| formula | system | method | remark | initial-state O 1s binding-energy shift (relative to its element's mean in the defect-free film) [eV] | initial-state O 1s binding-energy shift (relative to the same atom without the defect) [eV] |
|---|---|---|---|---|---|
| underdense amorphous InGaZnO4 of density 4.75 g/cm³ | O atom (bonded to 1 In and 2 Ga; 3.82 Å from the defect) at interstitial H (charge -1; as H on metal; nearest metals In at 1.7 Å, Zn at 2.8 Å, Ga at 3.6 Å and Ga at 3.8 Å) | r2SCAN | not checked against measurements; a learned potential made the glass; usually not the lowest form at this charge; without the cell's charged background, about 0.2 eV higher per unit of positive charge; with the core hole its sign may differ | -0.23 | -0.20 |
| amorphous In-Ga-Zn oxide (In:Ga:Zn = 3:1:2) | O atom (bonded to 3 In; 3.13 Å from the defect) at an O vacancy holding two H (charge 0; as two H on metals; the missing O was bonded to 2 In, 1 Ga and 1 Zn; nearest metals In at 2.1 Å, In at 2.1 Å, Ga at 2.3 Å, Zn at 2.8 Å and Ga at 3.3 Å) | r2SCAN | not checked against measurements; a learned potential made the glass; includes a lasting rearrangement of the glass; with the core hole its sign may differ | -0.87 | 0.01 |
| amorphous InGaZnO_x (In/Ga/Zn molar ratio 1/3/2) | O atom (of a hydroxyl; neighbours Zn at 2.03 Å (which has 5 O), In at 2.11 Å (6 O), Zn at 2.23 Å (6 O); H at 0.967 Å; 0.97 Å from the defect) at interstitial H (charge +1; as a hydroxyl; nearest metals Zn at 2.4 Å, In at 2.4 Å, Zn at 2.5 Å, Zn at 2.7 Å and Zn at 2.7 Å) | r2SCAN | not checked against measurements; a learned potential made the glass; without the cell's charged background, about 0.2 eV higher per unit of positive charge; with the core hole its sign may differ | 0.78 | 1.49 |
| amorphous Ga-Zn oxide (Ga:Zn = 1:2) | O atom (bonded to 1 Ga and 2 Zn; to 1 Ga and 3 Zn without the defect; 3.98 Å from the defect) at interstitial H (charge +1; as a hydroxyl; nearest metals Zn at 2.5 Å, Zn at 2.7 Å, Zn at 2.8 Å, Ga at 2.8 Å and Ga at 3.1 Å) | r2SCAN | not checked against measurements; a learned potential made the glass; includes a lasting rearrangement of the glass; without the cell's charged background, about 0.2 eV higher per unit of positive charge; with the core hole its sign may differ | 0.30 | -0.05 |